DFT results

| compound | system | method | remark | reaction energy for separately adsorbed reactants and products [eV] |
|---|---|---|---|---|
| CCHCHCHC(C)CHC* → CCHC(C)CHCHCC* + H* on Ru(0001) precovered with 2.0 CN/nm² | lateral cell area: 1.02 nm² | rev-vdW-DF2 | not checked against measurements | 0.46 |